DFT results

compound  space group  case  theory  result
Au₃RbSe₂  P3̄m1, #164  uniaxially strained by -0.75% along [0001]  DFT-PBE  energy relative to the unstrained cell 0.044 meV/atom; uniaxial stress, positive in tension -0.043 GPa
Al₃Pd₃Sc₂  P4̄m2, #115  ε_biax = +0.75% in the (001) plane  MACE-MPA-0 (machine-learned potential)  energy relative to the unstrained cell 0.827 meV/atom; mean in-plane stress, positive in tension 1.076 GPa
Ge₂Bi₂Te₅  R3m, #160  ε_biax = +2.25% in the (0001) plane  DFT (LDA)  energy relative to the unstrained cell 7.555 meV/atom; mean in-plane stress, positive in tension 1.717 GPa
AlN  Fm3̄m, #225  (001) biaxial strain, ε∥ = -3%, ε⊥ = 0  PBEsol+D3(BJ)  energy relative to the unstrained cell 35.03 meV/atom; mean in-plane stress, positive in tension -24.02 GPa